vdW-DF-C09 predicts that In substituting for Ag in Ag2Cu3Al8 in Cmmm (1 in 4) (remark: doubtful: it includes the strain energy of another functional's geometry) has a substitutional energy of 1.05 eV.
PET-OMat-S (machine-learned potential) predicts that Pd substituting for Co in ZrCo2BSi in I4mm (1 in 10) has a substitutional energy of 0.62 eV.
HSE06 gives Se substituting for Te (site 1 of 5) in Cd4Zn2STe5 in Cm (1 in 15) (remark: doubtful: it includes the strain energy of another functional's geometry) a substitutional energy of -0.44 eV.
r2SCAN predicts that S substituting for N (next to 3 Hf and 3 Zr) in Hf3ZrC3N in Cm (1 in 6) (remark: doubtful) has a substitutional energy of 1.58 eV.
N12 gives the Cd_Zn defect in monoclinic Zn2Sn2As3Sb in C2 (1 out of 8) (remark: doubtful: it includes the strain energy of another functional's geometry) a substitutional energy of 0.28 eV.
r2SCAN predicts that the In_Ga defect in tetragonal Y2Co4GaGe3 in P-4m2 (1 out of 4) has a substitutional energy of 1.06 eV.
r2SCAN predicts that the Au_Pt defect in tetragonal Ru5Pt4 in I4/mmm (1 out of 12) has a substitutional energy of 1.03 eV.
PET-OMAD-S (machine-learned potential) gives the In_Ag defect in tetragonal MoPd9Ag2 in P4/mmm (1 out of 4) a substitutional energy of -1.77 eV.
OFR2 predicts that P substituting for Se (site 1 of 5) in Pt4SSe5Te2 in P3m1 (1 in 15) (remark: doubtful: it includes the strain energy of another functional's geometry) has a substitutional energy of 0.25 eV.
r2SCAN predicts that Fe substituting for Co in YTi2Co2 in I4/mmm (1 in 10) has a substitutional energy of 0.82 eV.
HSE06 gives Ag substituting for Mg (4-fold site) in Mg3BN3 in P4/mmm (1 in 24) (remark: doubtful: it includes the strain energy of another functional's geometry) a substitutional energy of 3.81 eV.
r2SCAN+rVV10 gives the Hg_Sb defect (site 2 of 3) in monoclinic Ge2BiSb3Te8 in Cm (1 out of 9) a substitutional energy of 0.16 eV.
HSE06 predicts that the C_B defect in cubic Co21Ga2B6 in Fm-3m (1 out of 6) (remark: doubtful: it includes the strain energy of another functional's geometry) has a substitutional energy of 0.41 eV.
MS-PBEl predicts that the Mo_Cu defect in L12 PtCu3 (1 out of 24) (remark: doubtful: it includes the strain energy of another functional's geometry) has a substitutional energy of 0.49 eV.
PBEsol gives the Se_P defect (site 1 of 5) in trigonal Al3B5P5As3 in P3m1 (1 out of 15) (remark: doubtful: the cells may differ in a second way, such as a distortion that only some of them made, so their differences needn't come from the stated change) a substitutional energy of 1.30 eV.
AM05 predicts that the In_Al defect (next to 8 Al and 4 Nb) in tetragonal Ti2NbAl5 in I4/mmm (1 out of 25) (remark: doubtful: it includes the strain energy of another functional's geometry) has a substitutional energy of 0.85 eV.
r2SCAN+D3(BJ) gives the Mg_Ta defect in 2H-tantalum diselenide (1 out of 8) (remark: doubtful: the cells may differ in a second way, such as a distortion that only some of them made, so their differences needn't come from the stated change) a substitutional energy of 1.39 eV.
optPBE-vdW predicts that the Ti_V defect (14-fold site) in rhombohedral V2Ru3Fe3 in R3m (1 out of 8) (remark: doubtful: it includes the strain energy of another functional's geometry) has a substitutional energy of -0.60 eV.
BEEF-vdW predicts that Sb substituting for Si in Cu2ZnSiS4 in Pmn21 (1 in 4) (remark: doubtful: it includes the strain energy of another functional's geometry) has a substitutional energy of 2.33 eV.
PET-OMat-S+D3(BJ) (machine-learned potential) gives Te substituting for Sb (site 1 of 2) in Ga7As5Sb2 in Cm (1 in 6) a substitutional energy of -0.16 eV.
HSE06 predicts that Pd substituting for Si in MgCu2SiS4 in Pmn21 (1 in 4) has a substitutional energy of 3.71 eV.
r2SCAN gives the Na_La defect in rhombohedral LAO in R-3c (1 out of 8) (remark: doubtful: it includes the strain energy of another functional's geometry) a substitutional energy of 8.70 eV.
PBEsol gives the Se_S defect in hexagonal Y4SnN2S in P-6m2 (1 out of 4) a substitutional energy of 0.73 eV.
r2SCAN+rVV10 predicts that the Ru_Ge defect in MgAgAs-type TiPtGe (1 out of 8) (remark: doubtful: it includes the strain energy of another functional's geometry) has a substitutional energy of 3.98 eV.
PBEsol gives the Li_Ag defect in tetragonal AgAl4 in I4/mmm (1 out of 5) a substitutional energy of -0.38 eV.
LDA predicts that the I_Te defect (6-fold site) in hexagonal Sb2Te in P-3m1 (1 out of 12) (remark: doubtful: it includes the strain energy of another functional's geometry) has a substitutional energy of -0.16 eV.
r2SCAN gives Cr substituting for Al in V3Al in Pm-3n (1 in 8) a substitutional energy of 0.56 eV.
BEEF-vdW gives the Au_Pt defect (6-fold site) in cubic PuPt5 in F-43m (1 out of 20) (remark: not the ground state; doubtful: it includes the strain energy of another functional's geometry) a substitutional energy of 0.37 eV.
r2SCAN gives As substituting for P (6-fold site) in Mo2P3 in P-6m2 (1 in 21) a substitutional energy of 0.93 eV.
PBEsol predicts that the Bi_Si defect in hexagonal Sc5Si3 in P63/mcm (1 out of 12) has a substitutional energy of 0.47 eV.
HSE06 gives the Li_Pd defect in MnP-type palladium monosilicide (1 out of 16) (remark: doubtful: it includes the strain energy of another functional's geometry) a substitutional energy of 1.47 eV.
r2SCAN gives the Bi_Sn defect in cubic Mg4HfSnO8 in F-43m (1 out of 4) a substitutional energy of 2.63 eV.